* Sc adatom on a free-standing 1T-PtSe2 monolayer with a nearest-neighbour Se divacancy across the layer, one vacancy in the top and one in the bottom face: rev-vdW-DF2 on r2SCAN+rVV10 geometries (remark: not checked against measurements; may not be converged; leaving the opening costs more; a lower state that displaces an atom of the sheet isn't counted) through-sheet diffusion barrier from the deepest site 0.51 eV
* lone vanadium atom on a free-standing one-layer 1H-MoTe2 membrane with one missing Te atom in the top face: rev-vdW-DF2 on r2SCAN+rVV10 geometries (remark: not checked against measurements; the top is a crossing of two electronic states; assumes that the spin changes freely; leaving the opening costs more) through-sheet diffusion barrier from the deepest site 3.18 eV
* one vanadium atom on free-standing monolayer 1H-MoSe2 with oxygen in place of one selenium of the upper face: rev-vdW-DF2 on r2SCAN+rVV10 geometries (remark: not checked against measurements; assumes that the spin changes freely; a lower state that displaces an atom of the sheet isn't counted) through-sheet diffusion barrier from the deepest site 1.75 eV
* one Sb atom on free-standing pristine monolayer InSe: RPBE on r2SCAN+rVV10 geometries (remark: not checked against measurements; assumes that the spin changes freely) through-sheet diffusion barrier from the deepest site 1.41 eV
* one oxygen atom on suspended defect-free monolayer 1H-WSe2: RPBE-D3(0) on r2SCAN+rVV10 geometries (remark: r2SCAN+rVV10 missed the one such barrier measured; a lower site may be missing; the highest hop lies on one face, not in the crossing; partly strain, at r2SCAN+rVV10's lattice constant) penetration barrier relative to the lowest-energy binding site 1.73 eV
* one Mn atom on suspended single-layer 1H-MoSe2 with two adjacent Se2 double vacancies, each an empty column: RPBE on r2SCAN+rVV10 geometries (remark: not checked against measurements; the path didn't fully converge; assumes that the spin changes freely; leaving the opening costs more) through-sheet diffusion barrier from the deepest site 0.55 eV